Calculated properties

Within a mean-field microkinetic model on RPBE//rev-vdW-DF2 (worse than guessing on published processes), thermal ALD of ruthenium films on Ru(10-15) from the diene complex Ru(dmbd)(CO)<sub>3</sub> with HCOOH as the second reactant (doses: 10 Pa for 2 s then 100 Pa for 10 s, with 5 s purges, dmbd: 2,3-dimethylbutadiene) (remark: this model missed its lab check; every site acts as a step edge in the model; the precursor already loosens a ligand as it lands; the model has no sink for the precursor's carbon, so any that stays limits growth) is found to have a minimum ALD-window substrate temperature (50–400 °C scanned) of 375 °C.